Calculated properties

Q: What does PBEsol give for Mg1 S4 Te2 Zn5 [P3m1] (+1.5% biaxial strain in the (0001) plane)?
A: The lattice constant a is 4.029 Å, the lattice constant c is 19.69 Å, the density is 4.407 g/cm³, the mean distance to the nearest neighbour is 2.403 Å, the shortest distance from Te to its first shell of neighbours is 2.565 Å and the longest distance from Te to its first shell of neighbours is 2.774 Å.

Task: estimate the PBEsol result for layered perovskite SRO214 (-3% biaxial strain in the (001) plane).
Answer: lattice constant a 3.716 Å, lattice constant c 12.91 Å, density 6.341 g/cm³, mean distance to the nearest neighbour 2.092 Å, shortest distance from Sr to its first shell of neighbours 2.443 Å and longest distance from Sr to its first shell of neighbours 2.671 Å
Experiment gives unstrained Sr2RuO4 (K2NiF4 type, I4/mmm) a = 3.87, c = 12.74 Å and a density of 5.911 g/cm³.